Simulation summary

* YPaV2O8 [I-4m2]: r²SCAN electric field gradient V<sub>zz</sub> at Y 2.15 ×10²¹ V/m², η<sub>Q</sub>(Y) 0.00